Calculated properties

A two-dimensional structure of InTe [R3̄m, no. 166] (3 layers thick) was studied in HSEsol, where its average electron effective mass equals 0.12 mₑ.
InAlPt₄Hf₄Sb₂ [I4̄, no. 82] was studied in vdW-DF-cx, where its average electron effective mass equals 0.73 mₑ.
GaCuBe₂S₄ [I4̄2m, no. 121] was studied in DFT-PBEsol, where its average electron effective mass equals 0.50 mₑ.
A two-dimensional structure of Pt₂SnSe₆ [P3̄1m, no. 162] (2 layers thick) was studied in DFT (r2SCAN), where its average electron effective mass equals 0.92 mₑ.
Within HSE06+D3, a two-dimensional structure of Sn₃S₅Se [P31m, no. 157] (1-layer slab) is found to have an average electron effective mass of 0.35 mₑ.
Within DFT-PBEsol, W₂AgLaO₈ [I4̄, no. 82] is found to have an average electron effective mass of 1.32 mₑ.
Within MS-PBEl, CdTaNbO6 [Cm] (remark: doubtful) is found to have an average electron effective mass of 2.49 mₑ.
Within DFT (r2SCAN), Zn₆Te₅S [P31m, no. 157] is found to have an average electron effective mass of 0.15 mₑ.
Within SCAN, a sheet of AuGaTe2 [Ibam] (2 layers) is found to have an average electron effective mass of 0.15 mₑ.
Within HSE06+D3(BJ), a two-dimensional structure of SbTeBr [P3m1, no. 156] (2 layers thick) is found to have an average electron effective mass of 0.19 mₑ.
TiZrCd₄O₈ [P222₁, no. 17] was studied in DFT-PBEsol, where its average electron effective mass equals 0.36 mₑ.
IrPTe [P21/c] was studied in N12-SX (remark: doubtful), where its average electron effective mass equals 0.46 mₑ.
Sc2CF2 [P-3m1] was studied in rVV10, where its average electron effective mass equals 0.63 mₑ.
Within DFT (r2SCAN), Cs₂SiH₆ [P3̄m1, no. 164] is found to have an average electron effective mass of 0.41 mₑ.
Within HISS+SOC, Ga₄ZnAs₄S [R3m, no. 160] is found to have an average electron effective mass of 0.09 mₑ.
Within TASK, CsNa2Li3Bi2 [P3m1] is found to have an average electron effective mass of 0.21 mₑ.